First-principles data

Calculations on C substituting for N in Rb2TeN2 (space group C2/c) (1 in 12) with HSE06 (remark: doubtful: a hybrid seldom loses a moment, so this one has probably kept a false state from its start) yield a theoretical widest gap near the Fermi level of 2.747 eV, a theoretical gap between filled and empty levels of 0.000 eV, a net spin moment of the cell of 0.000 μB and a largest spin moment on one atom of 0.001 μB.
Calculations on Zn replacing Cu (Zn_Cu) (next to 6 Cu and 6 Ti) in TiCuAl2 (space group R-3m, no. 166) (1/8 substitution) with HSE06 (remark: doubtful: the average over energy may be far from the value at the Fermi level itself, and can even change the other way) yield a density of states within about 0.4 eV of the Fermi level of 0.570 states/eV per atom.
With MACE-MPA-0 (machine-learned potential), we obtain for V5Ni (space group Cmmm, no. 65) a shear modulus (Hill average) of 57.27 GPa, a Young's modulus (Hill average) of 156.1 GPa, a Poisson's ratio (Hill average) of 0.363, a longitudinal speed of sound in a polycrystal of 6.296 km/s, a transverse speed of sound in a polycrystal of 2.921 km/s and an elastic Debye temperature of 417.4 K.
Calculations on ordered Rb0.5Na0.5MgP (space group P4mm, no. 99) with r²SCAN yield a lattice constant a of 4.374 Å and a lattice constant c of 7.902 Å.
With HSE06, we obtain for a neutral Te vacancy (V_Te) in AgNiTe2 (space group R-3m, no. 166) (cell size N_atoms = 28) a density of states within about 0.4 eV of the Fermi level of 0.392 states/eV per atom.
With HSE06, we obtain for Br replacing Se (Br_Se) (6-fold site) in Ba3MgY3Se8 (space group R-3m, no. 166) (1/16 substitution) a density of states within about 0.4 eV of the Fermi level of 0.227 states/eV per atom.
Calculations on the ZrCuGa (110) surface (space group F-43m, no. 216) (6.3 Å thin film) with HSE06 (remark: doubtful: it includes the strain energy of another functional's geometry) yield a surface energy of 2.1 J/m2.
With PBEsol, we obtain for the Ni4Si (110) surface (space group I4/m, no. 87) (15.3 Å thin film) a density of states within about 0.2 eV of the Fermi level of 1.218 states/eV per atom.
With r²SCAN, we obtain for the (110) surface of W3MoCr2 (space group P4/mmm) (8.6 Å film) a surface energy of 3.4 J/m2.
With PBEsol, we obtain for ordered Ta0.8Nb0.2W (space group P4/mmm, no. 123) a bulk modulus of 261 GPa.
With HSE06, we obtain for a (001) thin film of CrIr2 (~8 Å thick ({0001} of the parent hexagonal lattice)) a work function of 5.3 eV.
Calculations on the HfZrCSb (11-20) surface (space group P-3m1, no. 164) (8.5 Å thin film) with r²SCAN+SOC yield a work function of 4.0 eV.